DFT results

compound, system, functional, remark, thermochemical threshold energy at 0 K [eV]
the gas-phase dissociative ionization e⁻ + GeMe3Cl → GeMe3⁺ + Cl + 2 e⁻, -, CCSD(T)//ωB97X-D3(BJ), not checked against measurements, 10.83
the gas-phase ion-pair formation e⁻ + Nb(NH2) → Nb⁺ + NH2⁻ + e⁻, -, PBE0-D3(BJ)//ωB97X-D3(BJ), not checked against measurements; an atom's spin-orbit lowering may be too small, 10.13
the gas-phase dissociative electron attachment e⁻ + HfCp2 → HfCp⁻ + Cp, -, B2GP-PLYP-D3(BJ)//ωB97X-D3(BJ), not checked against measurements; a ground state's spin is unsure; spin-contaminated, 4.48
the gas-phase dissociative electron attachment e⁻ + VI → V + I⁻, -, ωB97M-V//ωB97X-D3(BJ), not checked against measurements; a ground state's spin is unsure, -0.03
electron-attachment-induced dissociation of gaseous TaCl into Ta⁻ and a neutral chlorine atom, -, ωB97M-V//ωB97X-D3(BJ), "not checked against measurements; includes a large, rough spin-orbit shift; a ground state's spin is unsure; an atom's spin-orbit lowering may be too small", 4.50
the gas-phase dissociative electron attachment e⁻ + FeF3 → FeF2⁻ + F, -, CCSD(T)//ωB97X-D3(BJ), not checked against measurements; spin-contaminated, 2.38
gas-phase DEA channel Si(GeH₃)Cl₃ + e⁻ → SiCl₃⁻ + GeH₃, -, PBE0-D3(BJ)//ωB97X-D3(BJ), not checked against measurements, 0.29
gas-phase EI fragmentation pathway IrHCl + e⁻ → IrH + Cl⁺ + 2e⁻, -, r2SCAN-D4//ωB97X-D3(BJ), not checked against measurements, 16.51
gas-phase dissociative ionization e⁻ + SiF2(NEt2) → SiF(NEt2)⁺ + F + 2 e⁻, -, B2GP-PLYP-D3(BJ)//ωB97X-D3(BJ), not checked against measurements, 13.05
gas-phase dissociative electron attachment e⁻ + Mg(OH)(OiPr) → Mg(OiPr)⁻ + OH, -, r2SCAN-D4//ωB97X-D3(BJ), not checked against measurements, 3.30
the gas-phase ion-pair formation e⁻ + ReO2(OH) → ReO2⁺ + OH⁻ + e⁻, -, B2GP-PLYP-D3(BJ)//ωB97X-D3(BJ), not checked against measurements; a ground state's spin is unsure, 12.57
the gas-phase dissociative ionization e⁻ + InClBr → InBr⁺ + Cl + 2 e⁻, -, B2GP-PLYP-D3(BJ)//ωB97X-D3(BJ), not checked against measurements, 11.04
the gas-phase dissociative electron attachment e⁻ + IrH(chd) → IrH⁻ + chd, "chd: 1,3-cyclohexadiene", PBE0-D3(BJ)//ωB97X-D3(BJ), not checked against measurements, 1.91
the gas-phase dissociative ionization e⁻ + MoF5Cl → MoF5⁺ + Cl + 2 e⁻, -, PBE0-D3(BJ)//ωB97X-D3(BJ), not checked against measurements, 12.10
dissociative electron attachment to gas-phase Zn(OH) giving OH⁻ and Zn, -, r2SCAN-D4//ωB97X-D3(BJ), not checked against measurements, 0.32
the gas-phase ion-pair formation e⁻ + tBuNH2 → (CH3)2CNH2⁺ + CH3⁻ + e⁻, parent molecule: tert-butylamine, ωB97M-V//ωB97X-D3(BJ), not checked against measurements, 8.59
gas-phase dissociative ionization e⁻ + SnMe2(vinyl) → SnMe2 + C2H3⁺ + 2 e⁻, -, B2GP-PLYP-D3(BJ)//ωB97X-D3(BJ), not checked against measurements, 10.57
the gas-phase dissociative ionization e⁻ + IrFCl → IrCl⁺ + F + 2 e⁻, -, CCSD(T)//ωB97X-D3(BJ), not checked against measurements, 13.72
gas-phase dissociative electron attachment e⁻ + MoO(OMe)2 → Mo(OMe)2 + O⁻, -, PBE0-D3(BJ)//ωB97X-D3(BJ), not checked against measurements; a ground state's spin is unsure, 5.37
PO⁻ formation by electron attachment to gas-phase POF with loss of a neutral fluorine atom, -, B2GP-PLYP-D3(BJ)//ωB97X-D3(BJ), not checked against measurements, 4.46
ClO⁻ formation by electron attachment to gas-phase HOCl with loss of a neutral hydrogen atom, -, r2SCAN-D4//ωB97X-D3(BJ), not checked against measurements, 1.70
the gas-phase dissociative ionization e⁻ + RhCl4 → RhCl3⁺ + Cl + 2 e⁻, -, ωB97M-V//ωB97X-D3(BJ), not checked against measurements; a ground state's spin is unsure, 12.07
the gas-phase dissociative ionization e⁻ + Cu(OEt) → Cu + OEt⁺ (rearranged) + 2 e⁻, -, r2SCAN-D4//ωB97X-D3(BJ), not checked against measurements, 8.93
gas-phase ion-pair dissociation e⁻ + GeCl₂I → GeClI⁺ + Cl⁻ + e⁻, -, ωB97M-V//ωB97X-D3(BJ), not checked against measurements, 7.91